Zn4S3O (No. 156) / GGA-PBE / average volume per atom 18.4 Å3/atom
Si4Ge3C (No. 156) / GGA-PBEsol / average volume per atom 18.6 Å3/atom
(010) SiGe2N4 surface (No. 11), film 7.6 angstroms in thickness / r²SCAN / calculated electronic band gap 1.37 eV
(110) fluorite-type LuH2 surface, film 7.0 angstroms in thickness / GGA-PBE / workfunction 1.88 eV
LaRu3Si2 (No. 191) / revTPSS / D(E) averaged from about 0.4 eV below to about 0.4 eV above EF 0.820 states/eV per atom
Fe, (111)-oriented film, about 8 Å thick, with silver in place of the outermost iron / GGA-PBE (remark: doubtful) / near-EF spin polarization -15.72 %
SnGe3Si2N8 (No. 6), Ga_Si (site 1 of 2), on 1 of 4 sublattice sites / GGA-PBEsol / substitution energy E_sub 2.89 eV
FeNiTe2 (No. 164) / MACE-MPA-0 (machine-learned potential) / average volume per atom 18.7 Å3/atom
SnGeSi2O8 (No. 6) / WC (remark: doubtful: it includes the strain energy of another functional's geometry) / heat of formation -2.14 eV per atom
TiSn3O8 (No. 21), F_i⁰, 36-atom supercell, referenced to the pure elements / r²SCAN (remark: doubtful: it includes the strain energy of another functional's geometry) / ΔEf 0.00 eV
HfZrTiN3 (P3m1), neutral Zr-on-Ti antisite, 24-atom cell, from the pure elements / LDA (remark: doubtful: it includes the strain energy of another functional's geometry) / ΔEf -0.01 eV
PtNiAl3 (P3m1), (11-20) surface, 6.2 Å film / GGA-PBE / surface energy σ 1.49 J/m^2
(11-20) Hg3SSeTe surface (No. 156), film 6.7 angstroms in thickness / GGA-PBE / calculated electronic band gap 0.73 eV
(110) SnS2 surface (No. 122), film 11.7 angstroms in thickness / WC / VBM depth below vacuum 6.34 eV [measured: SnS2 (P-3m1): ionisation energy = 6.44 eV (single crystal, 300 K, slight surface contamination, possible band bending, XPS)]
MnFeNi2Pt4 (No. 139) / GGA-PBEsol / net magnetization 1.18 μ_B/atom
CoNiAg2Cu4 (No. 6) / LDA / net magnetization 0.24 μ_B/atom
Ta2WMoC4 (No. 5) / r²SCAN / lattice parameter a 5.705 Å / unit-cell parameter b 10.32 Å / lattice constant c 2.970 Å
(010) Nb2GeS surface (No. 44), film 3.5 angstroms in thickness / optB86b-vdW / calculated electronic band gap 0.00 eV
Ga4Al3As7 (No. 160), Sn_Al (site 2 of 3), on 1 of 9 sublattice sites / r²SCAN / lattice parameter a 4.038 Å / lattice constant c 68.99 Å / mean dopant–neighbour distance over the 4 closest atoms 2.662 Å / lattice volume change on a per-atom basis 1.727 %
(10-10) NbCrGe surface (No. 189), film 5.8 angstroms in thickness / GGA-PBEsol (remark: doubtful) / D(E) averaged from about 0.2 eV below to about 0.2 eV above EF 0.963 states/eV per atom
MgZn3Ge4Te12 (No. 6) / PET-OMAD-S (machine-learned potential) (remark: doubtful: the cell and its end members may not have kept one structure) / excess enthalpy over a mechanical mixture of Pm MgGeTe3 and Pm ZnGeTe3 4.166 meV atom⁻¹
CoSbO4 (No. 119) / GGA-PBE / average volume per atom 12.0 Å3/atom
VSnS4 (No. 12), two-dimensional crystal, 2L / PBE+D3(BJ) / net magnetization 0.12 μ_B/atom
Hf2TiCN2 (No. 44) / PET-OMat-S (machine-learned potential) / lowest zone-centre optic mode frequency (negative when imaginary) 135.0 cm^-1
Zr2InC MAX phase, Ga_In, on 1 of 8 sublattice sites / GGA-PBEsol / D(E) averaged from about 0.4 eV below to about 0.4 eV above EF 0.343 states/eV per atom
(110) WGeSi surface (No. 123), film 9.2 angstroms in thickness / WC / workfunction 4.49 eV
MgAg (R-3m) / GGA-PBE / D(E) averaged from about 0.4 eV below to about 0.4 eV above EF 0.296 states/eV per atom / ħω_p (directional average) 8.424 eV / basal-plane Drude plasma energy ħω_p 8.460 eV / Drude plasma energy ħω_p along the c axis 8.351 eV / direction-averaged ρλ 9.299 10⁻¹⁶ Ω m² / product of resistivity and electron mean free path in the ab plane 9.203 10⁻¹⁶ Ω m²
W2Se3Te (No. 156), Sb_Te, on 1 of 4 sublattice sites / GGA-PBEsol (remark: doubtful: it includes the strain energy of another functional's geometry) / substitution energy E_sub 1.10 eV
CrMoCN (No. 156) / PET-OMat-S (machine-learned potential) / average volume per atom 9.4 Å3/atom
Mg6SiSnGe (Imm2) / MACE-MPA-0+D3(BJ) (machine-learned potential) / average volume per atom 22.0 Å3/atom
CaSbAsO6 (No. 149) / PBE+D3 / heat of formation -1.70 eV per atom
CuZnS2 (No. 156), Sb_Cu, +2% (0001) epitaxial strain, dopant fraction 1/9 / r2SCAN+SOC / D(E) averaged from about 0.4 eV below to about 0.4 eV above EF 0.368 states/eV per atom